## (100) Zr3SnN surface in Cmcm, No. 63, 3.4 Å film
r2SCAN results
average DOS within approximately ±0.2 eV of the Fermi level: 0.694 states/eV per atom

## cubic strontium nickelate
PBEsol results
DOS spin polarization near E_F: -35.31 %